ωB97M-V//ωB97X-D3(BJ) gives gaseous Zr(O)H (name: hydridooxozirconium) (remark: not checked against measurements) an ionisation energy (vertical) of 7.00 eV, an adiabatic ionisation potential (AIP) of 6.93 eV, a vertical EA of 1.14 eV, an EA_adiab of 1.18 eV and a vertical detachment energy (VDE) of the anion of 1.21 eV.
B2GP-PLYP-D3(BJ)//ωB97X-D3(BJ) gives gaseous Zn(NHMe)2 (name: bis(methylamido)zinc) (remark: not checked against measurements) an ionisation energy (vertical) of 8.18 eV and an adiabatic ionisation potential (AIP) of 7.90 eV.
PBE0-D3(BJ)//ωB97X-D3(BJ) predicts that gaseous Ga(EtCp)Me2 (name: (ethylcyclopentadienyl)dimethylgallium) (remark: not checked against measurements) has an ionisation energy (vertical) of 7.89 eV, an adiabatic ionisation energy to the rearranged cation of 7.27 eV, an EA_adiab of 0.17 eV and a vertical detachment energy (VDE) of the anion of 1.19 eV.
r2SCAN-D4//ωB97X-D3(BJ) gives gaseous InMe(OSiH3) (name: methyl(siloxo)indium) (remark: not checked against measurements) an ionisation energy (vertical) of 7.85 eV, an adiabatic ionisation potential (AIP) of 6.86 eV, a vertical EA of 1.51 eV, an EA_adiab of 1.93 eV and a vertical detachment energy (VDE) of the anion of 2.23 eV.
ωB97M-V//ωB97X-D3(BJ) gives gaseous SnHMe2 (name: hydridodimethyltin) (remark: not checked against measurements) an ionisation energy (vertical) of 7.51 eV, an adiabatic ionisation potential (AIP) of 6.65 eV, a vertical EA of 0.95 eV, an EA_adiab of 1.60 eV and a vertical detachment energy (VDE) of the anion of 2.01 eV.
B2GP-PLYP-D3(BJ)//ωB97X-D3(BJ) gives gaseous TiF3 (name: titanium trifluoride) an ionisation energy (vertical) of 9.70 eV.
r2SCAN-D4//ωB97X-D3(BJ) predicts that gaseous Mo(cod)(CO)3 (name: tricarbonyl(1,5-cyclooctadiene)molybdenum) (remark: not checked against measurements) has an ionisation energy (vertical) of 7.20 eV, an adiabatic ionisation potential (AIP) of 7.06 eV, a vertical EA of 1.23 eV, an EA_adiab of 1.51 eV and a vertical detachment energy (VDE) of the anion of 1.79 eV.
PBE0-D3(BJ)//ωB97X-D3(BJ) gives gaseous AsEt2 (name: diethylarsenic) (remark: not checked against measurements) an ionisation energy (vertical) of 7.78 eV, a vertical EA of 0.57 eV, an EA_adiab of 0.73 eV and a vertical detachment energy (VDE) of the anion of 0.75 eV.
PBE0-D3(BJ)//ωB97X-D3(BJ) gives gaseous Ru(MeCp)2 (name: bis(methylcyclopentadienyl)ruthenium) (remark: an electronic state is unsure) an ionisation energy (vertical) of 7.01 eV.
r2SCAN-D4//ωB97X-D3(BJ) predicts that gaseous GeCl4(py) (name: tetrachloro(pyridine)germanium) (remark: not checked against measurements) has an ionisation energy (vertical) of 9.46 eV, a vertical EA of 0.89 eV, an EA_ad (anion is a loosely bound fragment complex) of 2.22 eV and a vertical detachment energy of the anion (weakly bound fragments) of 3.87 eV.
r2SCAN-D4//ωB97X-D3(BJ) gives gaseous SiCpF2 (name: (cyclopentadienyl)difluorosilicon) (remark: not checked against measurements) an ionisation energy (vertical) of 8.82 eV, an adiabatic ionisation energy to the rearranged cation of 6.64 eV, a vertical EA of 1.06 eV, an adiabatic electron affinity (rearranged anion) of 2.06 eV and a VDE of the rearranged anion of 2.80 eV.
PBE0-D3(BJ)//ωB97X-D3(BJ) predicts that gaseous SnCpCl3 (name: trichloro(cyclopentadienyl)tin) (remark: not checked against measurements) has an ionisation energy (vertical) of 8.88 eV, an adiabatic ionisation potential (AIP) of 8.42 eV, a vertical EA of 0.88 eV, an EA_adiab of 2.11 eV and a vertical detachment energy (VDE) of the anion of 3.35 eV.
PBE0-D3(BJ)//ωB97X-D3(BJ) predicts that gaseous Rh(PF3)3 (name: tris(trifluorophosphine)rhodium) (remark: not checked against measurements) has an ionisation energy (vertical) of 8.32 eV, an adiabatic ionisation potential (AIP) of 7.35 eV, a vertical EA of 2.19 eV, an EA_adiab of 3.12 eV and a vertical detachment energy (VDE) of the anion of 4.10 eV.
B2GP-PLYP-D3(BJ)//ωB97X-D3(BJ) gives gaseous Ru(CO)2(PMe3) (name: dicarbonyl(trimethylphosphine)ruthenium) (remark: not checked against measurements) an ionisation energy (vertical) of 6.79 eV, an adiabatic ionisation potential (AIP) of 6.67 eV, a vertical EA of 0.89 eV, an EA_adiab of 1.22 eV and a vertical detachment energy (VDE) of the anion of 1.47 eV.
CCSD(T)//ωB97X-D3(BJ) gives gaseous MgMe (name: methylmagnesium) (remark: not checked against measurements) an ionisation energy (vertical) of 6.60 eV, an adiabatic ionisation potential (AIP) of 6.58 eV, a vertical EA of 0.87 eV, an EA_adiab of 0.94 eV and a vertical detachment energy (VDE) of the anion of 0.92 eV.
PBE0-D3(BJ)//ωB97X-D3(BJ) predicts that gaseous AlH2(OMe) (name: dihydrido(methoxo)aluminium) (remark: not checked against measurements) has an ionisation energy (vertical) of 10.27 eV, an adiabatic ionisation potential (AIP) of 9.61 eV, an EA_adiab of 0.25 eV and a vertical detachment energy (VDE) of the anion of 0.98 eV.